formula, system, theory, remark, log10 of the uptake rate on oxidised Cu over that on HfO2 (150 °C), log10 of the uptake rate on oxidised Cu over that on HfO2 (250 °C), log10 of the uptake rate on oxidised Cu over that on HfO2 (350 °C)
"(100) face of Cu₂O with 5.6 bridging OH groups per square nanometer, as a model of natively oxidized copper, against amorphous HfO₂ with 6.7 OH groups per square nanometer", "initial uptake of tetrakis(dimethylamido)hafnium after the inhibitor butylphosphonic acid (100 Pa; a full layer wherever it stays), 10 Pa precursor partial pressure", transition-state theory on rev-vdW-DF2//r2SCAN+rVV10 (no better than guessing on published processes), "this method missed its lab check on sticking probabilities; first steps on ideal surfaces, not a film's selectivity; one patch of a glass that a learned potential made; this approach missed its lab check on selectivity; uptake on HfO2 is rough; uptake on oxidised Cu may be too low", -62.7, -50.3, -41.8